Simulation summary

Formula  Symmetry  Case  Theory  Remark  Cell volume per atom [Å^3/atom]
V4Pd4AgAu3  C2  -1% biaxial strain in the (001) plane  DFT-r2SCAN  doubtful  15.2